Simulation summary

Within DD-RSH-CAM with spin-orbit coupling, CuAlTeSe (space group Cc) is found to have a computed excess of the least direct gap over the band gap by DD-RSH-CAM of 0.00 eV. LuInO3 (space group R-3) was studied in DD-RSH-CAM with spin-orbit coupling, where its computed excess of the least direct gap over the band gap by DD-RSH-CAM equals 0.16 eV. monoclinic BiGa2Al(BO3)4 (space group C2, monoclinic) was studied in DD-RSH-CAM with spin-orbit coupling, where its computed excess of the least direct gap over the band gap by DD-RSH-CAM equals 0.06 eV. Within DD-RSH-CAM, 2H-AlN is found to have a computed excess of the least direct gap over the band gap by DD-RSH-CAM of 0.00 eV. orthorhombic perovskite ErAlO3 was studied in DD-RSH-CAM (remark: 4f levels left out), where its computed excess of the least direct gap over the band gap by DD-RSH-CAM equals 0.00 eV. Within DD-RSH-CAM with spin-orbit coupling, Sr5Ta4O15 (space group P-3c1) is found to have a computed excess of the least direct gap over the band gap by DD-RSH-CAM of 0.00 eV. Within DD-RSH-CAM with spin-orbit coupling, monoclinic tantalum oxide Ta2O5 (space group C2, monoclinic) is found to have a computed excess of the least direct gap over the band gap by DD-RSH-CAM of 0.52 eV. orthorhombic barium lanthanum selenide Ba2La2Se5 (space group Cmcm, orthorhombic) was studied in DD-RSH-CAM with spin-orbit coupling, where its computed excess of the least direct gap over the band gap by DD-RSH-CAM equals 0.18 eV. Within DD-RSH-CAM with spin-orbit coupling, monoclinic Ge2TeSe2 (space group Cc, monoclinic) is found to have a computed excess of the least direct gap over the band gap by DD-RSH-CAM of 0.26 eV. Within DD-RSH-CAM with spin-orbit coupling, triclinic AsTeSe2 (space group P1, triclinic) is found to have a computed excess of the least direct gap over the band gap by DD-RSH-CAM of 0.04 eV. Within DD-RSH-CAM with spin-orbit coupling, cubic bismuth titanium oxide Bi12TiO20 (space group I23, cubic) is found to have a computed excess of the least direct gap over the band gap by DD-RSH-CAM of 0.36 eV. tetragonal BiAlTeCl4 (space group I-4, tetragonal) was studied in DD-RSH-CAM with spin-orbit coupling, where its computed excess of the least direct gap over the band gap by DD-RSH-CAM equals 0.02 eV. orthorhombic lithium zinc tin sulfide Li2ZnSnS4 (space group Pmn21, orthorhombic) was studied in DD-RSH-CAM with spin-orbit coupling, where its computed excess of the least direct gap over the band gap by DD-RSH-CAM equals 0.00 eV. tetragonal silver zinc gallium selenide AgZn2GaSe4 (space group I-42m, tetragonal) was studied in DD-RSH-CAM with spin-orbit coupling, where its computed excess of the least direct gap over the band gap by DD-RSH-CAM equals 0.00 eV. Within DD-RSH-CAM with spin-orbit coupling, orthorhombic barium indium telluride BaIn2Te4 (space group Cccm, orthorhombic) is found to have a computed excess of the least direct gap over the band gap by DD-RSH-CAM of 0.32 eV. Within DD-RSH-CAM with spin-orbit coupling, chalcopyrite BeGeAs2 is found to have a computed excess of the least direct gap over the band gap by DD-RSH-CAM of 0.38 eV. Within DD-RSH-CAM with spin-orbit coupling, tetragonal Sr4OF6 (space group P42/nmc, tetragonal) is found to have a computed excess of the least direct gap over the band gap by DD-RSH-CAM of 0.00 eV. tetragonal Zn2SiTe4 (space group I-42m, tetragonal) was studied in DD-RSH-CAM with spin-orbit coupling, where its computed excess of the least direct gap over the band gap by DD-RSH-CAM equals 0.57 eV. Within DD-RSH-CAM with spin-orbit coupling, lanarkite-type Pb2MoO5 is found to have a computed excess of the least direct gap over the band gap by DD-RSH-CAM of 0.37 eV. hexagonal cesium aluminum fluoride CsAlF4 (space group P-62m, hexagonal) was studied in DD-RSH-CAM with spin-orbit coupling, where its computed excess of the least direct gap over the band gap by DD-RSH-CAM equals 0.00 eV. Within DD-RSH-CAM with spin-orbit coupling, fergusonite LaNbO4 (space group C2/c) is found to have a computed excess of the least direct gap over the band gap by DD-RSH-CAM of 0.15 eV. Within DD-RSH-CAM with spin-orbit coupling, Tl2HgSiSe4 (space group I-42m) is found to have a computed excess of the least direct gap over the band gap by DD-RSH-CAM of 0.01 eV. MgAl2Te2S2 (space group R-3m) was studied in DD-RSH-CAM with spin-orbit coupling, where its computed excess of the least direct gap over the band gap by DD-RSH-CAM equals 0.81 eV. orthorhombic Si2Se (space group Cmcm, orthorhombic) was studied in DD-RSH-CAM with spin-orbit coupling, where its computed excess of the least direct gap over the band gap by DD-RSH-CAM equals 0.00 eV.